Computed values

Rb2NpSnSe4 (P2/m) by hybrid DFT (HSE06) → calculated band gap 1.0 eV
La2Pd4AuP3 (P-4m2) by DFT (r2SCAN) → states at the Fermi level 0.49 per eV per atom
Al₈ScY₃ (R3m, #160) by DFT (r2SCAN) → shear modulus 69.6 GPa, Young's modulus 165 GPa, Poisson ratio 0.18, density 3.71 g/cm³, hydrostatic bulk modulus 87.3 GPa, universal anisotropy index 0.04
Br₈Rb₃SrTl₃ (R-3m, #166) by r²SCAN+rVV10 → calculated band gap 3.9 eV
MoN₂Zn (P6₃mc, #186) by DFT (r2SCAN) → mean Bader charge (Zn) 1.07 e, mean Bader charge (Mo) 1.73 e, mean Bader charge (N) -1.40 e
I₁₀PtY₆ (P-1, #2) by r²SCAN+rVV10 shifted to the HSE06 gap → refractive index at 589 nm (at 14° from c) 2.09, refractive index at 589 nm (at 20° from a) 2.22, refractive index at 589 nm (nearly perpendicular to the ac plane) 2.30
C11H10F2O2 (P-1) by r²SCAN+rVV10 → electrons per atom (filled shells, F 2p) 5.2, band centre from the valence band top (filled shells, F 2p) -6.13 eV
Al₂InPt₉ (P4/mmm, #123) by DFT (r2SCAN) → interband ε2 (0.5 eV) 25, interband ε2 (0.75 eV) 21, interband ε2 (1 eV) 26, interband ε2 (1.25 eV) 26, interband ε2 (1.5 eV) 24, interband ε2 (2 eV) 38